DFT results

GGA-PBEsol gives monoclinic MgCa2Te3 (space group Cc) a lowest optical phonon at the zone centre (negative if imaginary) of 22.76 cm⁻¹, a mean electronic relative permittivity of 4.722 and a long-wavelength refractive index (mean over directions) of 2.173.